First-principles data

Hf5K4O12 in P-3m1, No. 164 by r2SCAN+rVV10 -> shear modulus 67 GPa, Young's modulus 175 GPa
ZnZr in Pm-3m, No. 221 by DFT (r2SCAN) -> shear modulus 53 GPa, Young's modulus 137 GPa
Ag2SSiTe3Zn in Cm, No. 8 by DFT (r2SCAN) -> shear modulus 17 GPa, Young's modulus 46 GPa
AuHf2N in P63/mmc, No. 194 by DFT (r2SCAN) -> shear modulus 88 GPa, Young's modulus 230 GPa
Sc6Ir2O in P21/c by DFT (r2SCAN) -> shear modulus 35 GPa, Young's modulus 94 GPa
C54 TiGe2 in Fddd by DFT (r2SCAN) -> shear modulus 92 GPa, Young's modulus 221 GPa
CuInS4Zn2 in Pmn21, No. 31 by DFT (r2SCAN) -> shear modulus 31 GPa, Young's modulus 82 GPa
kesterite Ag2SnTe4Zn by DFT (r2SCAN) -> shear modulus 16 GPa, Young's modulus 42 GPa
Ba3Bi4O12 in Im-3m by r2SCAN+rVV10 -> shear modulus 76 GPa, Young's modulus 190 GPa
AlBi2Ti4 in I4/mcm, No. 140 by DFT (PBEsol) -> shear modulus 38 GPa, Young's modulus 99 GPa
Si2V3W3 in R32, No. 155 by DFT (r2SCAN) -> shear modulus 153 GPa, Young's modulus 384 GPa
rhombohedral AlO3Pr by r2SCAN+rVV10 -> shear modulus 125 GPa, Young's modulus 313 GPa
P2SrZr in R-3m, No. 166 by r2SCAN+rVV10 -> shear modulus 56 GPa, Young's modulus 137 GPa
spinel MgSc2Te4 by r2SCAN+rVV10 -> shear modulus 16 GPa, Young's modulus 44 GPa
1:2 ordered perovskite Ba3MgNb2O9 by r2SCAN+rVV10 -> shear modulus 91 GPa, Young's modulus 227 GPa
perovskite O3TbV in Pnma, No. 62 by r2SCAN+rVV10 -> shear modulus 84 GPa, Young's modulus 222 GPa
As4Ga4HgS in Cm, No. 8 by r2SCAN+rVV10 -> shear modulus 39 GPa, Young's modulus 99 GPa
LaRh2Zn4 in I4/mmm by DFT (r2SCAN) -> shear modulus 42 GPa, Young's modulus 113 GPa
CaKP in P4/nmm, No. 129 by DFT (r2SCAN) -> shear modulus 12 GPa, Young's modulus 32 GPa
β-BiKSe2 by DFT (r2SCAN) -> shear modulus 22 GPa, Young's modulus 54 GPa
ordered Cd0.75Zn0.25S in I-42m, No. 121 by r2SCAN+rVV10 -> shear modulus 20 GPa, Young's modulus 54 GPa
Cd5TeS4 in R3m by r2SCAN+rVV10 -> shear modulus 15 GPa, Young's modulus 42 GPa
Rh48TiW23 in Pm, No. 6 by DFT (r2SCAN) -> shear modulus 148 GPa, Young's modulus 382 GPa
Os3W in P63/mmc, No. 194 by DFT (r2SCAN) -> shear modulus 233 GPa, Young's modulus 586 GPa
NaCuTe2 in P21/c by r2SCAN+rVV10 -> shear modulus 16 GPa, Young's modulus 42 GPa
Ag5Ba in P6/mmm, No. 191 by DFT (PBEsol) -> shear modulus 21 GPa, Young's modulus 58 GPa
F5FeK2 in C2/m, No. 12 by r2SCAN+U -> shear modulus 23 GPa, Young's modulus 57 GPa
B4CrY in Pbam, No. 55 by DFT (r2SCAN) -> shear modulus 211 GPa, Young's modulus 471 GPa
FeSn2(CN)6 in P-3 by r2SCAN+rVV10 -> shear modulus 18 GPa, Young's modulus 42 GPa
Li12Fe4TaO3(HPO4)3(PO4)4(OH) in P1 by r2SCAN+U -> shear modulus 39 GPa, Young's modulus 99 GPa
Zr4MoC5 in R-3m by DFT (r2SCAN) -> shear modulus 178 GPa, Young's modulus 433 GPa
CrVO4-type InO4P by r2SCAN+rVV10 -> shear modulus 59 GPa, Young's modulus 148 GPa